DFT results

DFT (PBE) predicts that ordered AlP0.4As0.6 [#160] (biaxial ε∥ = +1%, (0001) plane) has a lowest ω_opt(Γ) (< 0 if imaginary) of 55.13 cm⁻¹, an average ε∞ of 9.012 and a n_avg (long-wavelength limit, mean over directions) of 3.002.
DFT (PBEsol) gives ScInAlN3 [P3m1] (+1% biaxial strain in the (0001) plane, other dimensions held) a lowest ω_opt(Γ) (< 0 if imaginary) of 127.7 cm⁻¹, an average ε∞ of 8.334, a n_avg (long-wavelength limit, mean over directions) of 2.887 and a birefringence (ne − no) of -0.014.
PET-OMat-S (machine-learned potential) gives MnCo2 [#227] a lowest ω_opt(Γ) (< 0 if imaginary) of 143.6 cm⁻¹.
DFT-LDA predicts that a sheet of MoSeTe has a lowest ω_opt(Γ) (< 0 if imaginary) of 137.5 cm⁻¹.
DFT (PBEsol) gives Ba2InAsO6 [#123] a lowest ω_opt(Γ) (< 0 if imaginary) of -327.7 cm⁻¹.
DFT (PBE) gives Ti3TaSi4 [#47] a lowest ω_opt(Γ) (< 0 if imaginary) of 59.10 cm⁻¹.
DFT (PBE) gives ZrO2 [P42/nmc] (-2.4% biaxial strain in the (110) plane) a lowest ω_opt(Γ) (< 0 if imaginary) of 111.4 cm⁻¹, an average ε∞ of 5.547 and a n_avg (long-wavelength limit, mean over directions) of 2.355. When ZrO2 (tetragonal, P42/nmc) is measured, the refractive index is 2.05 (film, visible region, approximate). When unstrained ZrO2 (tetragonal, P42/nmc) is measured, the electronic permittivity is 4.9 (average over directions).
DFT (PBE) gives HgGaS2Cl [#10] a lowest ω_opt(Γ) (< 0 if imaginary) of -52.50 cm⁻¹.
PET-MAD-S 1.6 (machine-learned potential) gives a freestanding sheet of ordered InTe0.5Se0.5 a lowest ω_opt(Γ) (< 0 if imaginary) of 32.73 cm⁻¹.
PET-OMat-S (machine-learned potential) gives 4H-carborundum (biaxial ε∥ = +0.75%, (0001) plane) a lowest ω_opt(Γ) (< 0 if imaginary) of 191.8 cm⁻¹.
GFN1-xTB (tight binding) predicts that SnSi3 [P-4m2] (+3% biaxial strain in the (001) plane) has a lowest ω_opt(Γ) (< 0 if imaginary) of 78.46 cm⁻¹.
PET-OMat-S (machine-learned potential) predicts that AlGa2N3 [#44] has a lowest ω_opt(Γ) (< 0 if imaginary) of 173.5 cm⁻¹.
GFN1-xTB (tight binding) gives AlB5As6 [Amm2] a lowest ω_opt(Γ) (< 0 if imaginary) of -267.7 cm⁻¹.
MACE-MPA-0 (machine-learned potential) gives Pb3Sn2S2Se3 [#160] a lowest ω_opt(Γ) (< 0 if imaginary) of 29.21 cm⁻¹.
MACE-MPA-0 (machine-learned potential) predicts that B3N2P [Imm2] (+3% shear strain between [001] and [100]) has a lowest ω_opt(Γ) (< 0 if imaginary) of 278.6 cm⁻¹.
DFT (PBEsol) gives CsCdI2Br [#47] a lowest ω_opt(Γ) (< 0 if imaginary) of 16.04 cm⁻¹ and an average ε∞ of 4.573.